Computed values

| formula | space group | method | remark | magnetic moment [μB/atom] |
|---|---|---|---|---|
| Fe11Si5 | Pm-3m, #221 | r²SCAN | the magnetic order is undecided | 0.99 |